DFT results

[r2SCAN+SOC] Na2AlCO7P (P2_1/m): valence spin splitting = 0.00 meV, valence spin splitting coefficient α = 0.00 eV Å, conduction spin splitting = 0.00 meV, conduction spin splitting coefficient α = 0.00 eV Å
[DFT-r2SCAN] Ti2BaTeO8 (C2/m): nearest neighbours (Ti–O) = 1.69 Å, nearest neighbours (Te–O) = 1.89 Å, nearest neighbours (Ba–O) = 2.78 Å
[DFT-r2SCAN] ZrNi2Ge (Cmcm): electrons per atom (filled shells, Ni 3d) = 8.8, band centre from the Fermi level (filled shells, Ni 3d) = -2.15 eV, electrons per atom (filled shells, Zr 4d) = 3.1, band centre from the Fermi level (filled shells, Zr 4d) = -2.60 eV, electrons per atom (filled shells, Ge 4s) = 1.4, band centre from the Fermi level (filled shells, Ge 4s) = -9.66 eV
[DFT-r2SCAN] Y8SiSe3S4 (R-3m): interband ε2 (0.5 eV) = 52, interband ε2 (0.75 eV) = 37, interband ε2 (1 eV) = 13, interband ε2 (1.25 eV) = 6.3, interband ε2 (1.5 eV) = 4.6, interband ε2 (2 eV) = 3.5
[DFT-r2SCAN] PdCuLi2F6 (P1): volume = 11.1 Å³/atom
[DFT-r2SCAN] ZrSb2 (Pnnm): states at the Fermi level per eV per atom of its element (Zr 4d) = 0.23, states at the Fermi level per eV per atom of its element (Sb 5s) = 0.012, states at the Fermi level per eV per atom of its element (Sb 5p) = 0.12
[r2SCAN+SOC] Ni6Y2La (P6/mmm): magnetic anisotropy constant = 0.67 MJ/m³, magnetic anisotropy energy = 0.11 meV per magnetic atom
[DFT-r2SCAN] NbNaF5 (C2/c): mean Bader charge (Na) = 0.92 e, mean Bader charge (Nb) = 2.73 e, mean Bader charge (F) = -0.73 e